Simulation summary

Crystal, Symmetry, Method, CIE 1976 lightness, a* (CIELAB colour), CIELAB b*, C*
orthorhombic Nb₂WMo₂, #63, r2SCAN meta-GGA, 81, 2, 0.00, 2
tetragonal NiPt₂Zn₃, #123, r2SCAN meta-GGA, 80, 1, 7, 7
trigonal Mg₂ZrPt₃, #164, r2SCAN meta-GGA, 78, 5, 14, 15
triclinic V₂Ni₅Ir₂, #2, r2SCAN meta-GGA, 86, -1, -1, 1
tetragonal Zr₂AuAl, #139, r2SCAN meta-GGA, 72, 3, -2, 4
rhombohedral SrCa₂Pd₉, #166, r2SCAN meta-GGA, 81, 0.00, 7, 7
Ca8Rh3Pd2, Cmmm, r2SCAN meta-GGA, 79, 1, 8, 8
TiMnNi2Pt2Al2, P-4m2, r2SCAN meta-GGA, 76, -4, 2, 5
tetragonal HfNi₂Si₂, #139, r2SCAN meta-GGA, 72, -1, 4, 4
rhombohedral PuZrAs₂, #166, r2SCAN meta-GGA, 70, 2, 1, 3
monoclinic WRh₂Pt₄, #12, r2SCAN meta-GGA, 87, 0.00, 0.00, 0.00
monoclinic Ba₂Pt₆ZnSn, #12, r2SCAN meta-GGA, 77, -1, 0.00, 1
tetragonal CuAgAuZn, #119, r2SCAN meta-GGA, 95, -5, 31, 31
orthorhombic Y₂Pd₂Ge₃, #63, r2SCAN meta-GGA, 75, -1, 0.00, 1
rhombohedral Y₂SbS, #166, r2SCAN+rVV10, 60, 5, -9, 10
tetragonal Fe₂NiAuN, #123, r2SCAN meta-GGA, 76, -1, 4, 4
orthorhombic BaInGa₂Ge, #44, r2SCAN meta-GGA, 81, 1, -3, 3
In2SnBi3, P21/m, r2SCAN+rVV10, 93, 0.00, 0.00, 0.00
tetragonal Sr₂RhPdN, #123, r2SCAN meta-GGA, 78, -3, 4, 5
Ca2PdCu3As4, P-4m2, r2SCAN meta-GGA, 67, 10, -2, 10
BaMo2H8, Cm, r2SCAN meta-GGA, 62, 2, -2, 3
cubic La₃Mg₅, #229, r2SCAN meta-GGA, 81, -4, -1, 4
orthorhombic YZr₅Ru₆, #65, r2SCAN meta-GGA, 75, 4, 2, 4
orthorhombic BaCu, #62, r2SCAN meta-GGA, 79, -1, 12, 12
orthorhombic La₃AgN, #63, r2SCAN+rVV10, 77, -1, 12, 12
cubic Li₂MgPb, #225, r2SCAN meta-GGA, 87, -8, -2, 8
FeCo4Zn, Cmmm, r2SCAN meta-GGA, 81, 0.00, 4, 4
tetragonal Hf₂GaSb₃, #115, r2SCAN meta-GGA, 73, 2, -6, 6
tetragonal Dy₂MgGe₂, #127, r2SCAN meta-GGA, 75, -2, 1, 2
Ti3NiZn2, P4/mmm, r2SCAN meta-GGA, 76, 2, 3, 3
MgNb4Ru5, P4/mmm, r2SCAN meta-GGA, 81, -2, -2, 3
tetragonal ordered YMg₀.₅Zn₃.₅, #115, r2SCAN meta-GGA, 78, 3, 5, 6